{"compound": "Mg9V10O24", "space_group": "P-1", "method": "r2SCAN+U", "net magnetic moment μ [μB per atom]": 0.00}
{"compound": "MnCuGa", "space_group": "P63/mmc", "method": "r2SCAN", "net magnetic moment μ [μB per atom]": 0.00}